Cl on O's site in a stack of amorphous HfO2 and amorphous SiO2 between TiN(001) electrodes with 1.7 more O per nm², 11.3 Å from the electrode's outer plane at interface 1 (with the amorphous HfO2) and 0.9 Å from the boundary between the oxides, in the amorphous HfO2, at a site bonded to 3 Hf, 8.6×10¹³ per cm² | HSE06 (remark: one site in one model; another charge is nearly as low) | defect charge q for the Fermi level at that of the electrode: 0.00 e | change in the electrode's Bader electron count caused by the defect: -0.03 | Cl–Hf bond length, the shortest bond of the Cl atom: 2.600 angstrom | QTAIM atomic charge of Cl: -0.74 e
an O vacancy in a stack of monoclinic HfO2(010) between TiN(001) electrodes with 7.5 more O per nm², 7.1 Å from the electrode's outer plane at interface 1, in the monoclinic HfO2, at a site bonded to 4 Hf, 9.4×10¹³ per cm² | LAK (remark: one site in one model; only metastable here) | defect charge q for the Fermi level at that of the electrode: 1 e | change in the electrode's Bader electron count caused by the defect: 0.36